compound  case  method  remark  result
bare Ru(0001) surface  band of the rock of CH3 bonded to three Ru (6 modes per cell) at the reacting site after the step AlMe2* → AlMe* + Me* (earlier: AlMe3 monomer dissociates at its bond to Me), A_cell = 1.0 nm²  rev-vdW-DF2  such values missed their lab check in r2SCAN+rVV10; one Me had left the Al atom beforehand, which the equation doesn't show; the product may have lower forms  intensity-weighted mean harmonic frequency 447 cm^-1
(-111) facet of monoclinic HfO2 hydroxylated to 2.3 terminal and 2.3 bridging OH sites per nm²  band of the O-H stretch of OH bonded to Hf and Zr (one mode per cell) at the reacting site after the step O-H* + ZrCl4 → O-ZrCl3* + HCl, A_cell = 1.3 nm²  rev-vdW-DF2  such values missed their lab check in r2SCAN+rVV10; the product may have lower forms  harmonic vibrational wavenumber ν̃ 3647 cm^-1
amorphous SiO2 with 4.1 OH per nm²  band of the rock of CH3 bonded to O (2 modes per cell) at the reacting site after the step O-H* + SiMe3(OMe) → O-SiMe2(OMe)* + CH4, 1.5 nm² cell  rev-vdW-DF2  such values missed their lab check in r2SCAN+rVV10; one small patch, and a learned potential made the glass; the product may have lower forms  intensity-weighted mean harmonic frequency 1157 cm^-1
OH-terminated amorphous InGaZnO4 (6.9 OH nm⁻²)  band of the O-H stretch of hydrogen-bonded OH bonded to Ga (one mode per cell) at the reacting site before the step O-ZrCl3* + H2O → O-ZrCl2(OH)* + HCl (earlier: ZrCl4 binds at O-H and loses Cl as HCl), A_cell = 1.2 nm²  GGA-PBEsol  such values missed their lab check in r2SCAN+rVV10; one small patch, and a learned potential made the glass; other bonds also changed, which the equation doesn't show  harmonic vibrational wavenumber ν̃ 3416 cm^-1
β-Si3N4(0001) surface terminated with 6.0 OH and 6.0 NH per nm²  loss peak (mostly the N-H stretch of hydrogen-bonded NH bonded to two Si) in the infrared difference spectrum (after less before, reacting groups only, field normal to the surface, 20 cm-1 line width) of the step O-H* + Hf(NMe2)4 → O-Hf(NMe2)3* + HNMe2, A_cell = 1.5 nm²  r²SCAN+rVV10  such values missed their lab check in r2SCAN+rVV10; the product may have lower forms  harmonic vibrational wavenumber ν̃ 3406 cm^-1
H/Si(100)-(2×1) at 1 ML coverage (one H on each dimerized Si)  gain peak (mostly the C-H stretch of CH bonded to two C) in the infrared difference spectrum (after less before, reacting groups only, field normal to the surface, 20 cm-1 line width) of the step Si-H* + Ir(acac)3 → Si-Ir(acac)2* + Hacac, A_cell = 1.2 nm²  r²SCAN+rVV10  the product may have lower forms  harmonic vibrational wavenumber ν̃ 3178 cm^-1
bare Mo(110) surface  band of the symmetric Mo-Cl stretch of Cl bonded to three Mo (mixed with the symmetric W-Cl stretch of Cl bonded to Mo and W; one mode per cell) at the reacting site before the step WCl4* → WCl3* + Cl* (earlier: WCl5 dissociates at its bond to Cl), A_cell = 1.1 nm²  GGA-PBEsol  such values missed their lab check in r2SCAN+rVV10  harmonic vibrational wavenumber ν̃ 303 cm^-1
bare Ir(111) surface  band of the Ir-C stretch of CH3 bonded to Al and Ir (one mode per cell) at the reacting site before the step Cl* + AlMe2* → AlMe2Cl (earlier: AlMe2Cl monomer dissociates at its bond to Cl), A_cell = 1.0 nm²  GGA-PBEsol  such values missed their lab check in r2SCAN+rVV10  harmonic vibrational wavenumber ν̃ 451 cm^-1
wurtzite gallium(III) nitride  beryllium–arsenic defect pair (Be(i)–As(N)), charge +2, Cs symmetry, local vibrational mode: the 2nd highest of 7  r²SCAN  may lie within the host's longitudinal optical band  ω_harm 775 cm^-1
hydroxyl-covered (0001) face of alpha-Al2O3 with 15.3 bridged OH groups/nm²  band of the antisymmetric deformation of CH3 bonded to Si (6 modes per cell) at the reacting site before the step O-SiMe3* + ZnEt2 → O-ZnEt* + SiMe3Et (earlier: SiMe3(NMe2) binds at O-H and loses NMe2 as HNMe2), A_cell = 1.4 nm²  r²SCAN+rVV10  such values missed their lab check in r2SCAN+rVV10  intensity-weighted mean harmonic frequency 1485 cm^-1; harmonic wavenumber after deuteration (H → D) 1071 cm^-1